When the reaction Al(iPr-amd)(CH3)2* → Al(iPr-amd)(CH3)* + CH3* on Co(0001) (iPr-amd: N,N'-diisopropylacetamidinate) is calculated with rev-vdW-DF2 (remark: this method missed its lab check; no saddle, as the path falls straight to the products), the ΔE_max of the proposed path vs. adsorbed reactant is 0.12 eV and the E_max of the proposed path vs. gas-phase reactant is -0.97 eV.